Calculated properties

- MoNbO$_{4}$ in P$\bar{1}$, triclinic, (110) facet: DFT-r2SCAN ionization potential 4.4 eV